r²SCAN+rVV10 run on hexagonal ZrBr3 (space group P6_3/mcm, no. 193) finished: energy above the convex hull = 0.0 meV atom⁻¹, density = 4.49 g/cm3 [expt.: density 4.52 g/cm³ (hexagonal)]
DFT (r2SCAN) run on Ta2Ga (space group I4/mcm) finished: volume = 16.8 Å^3/atom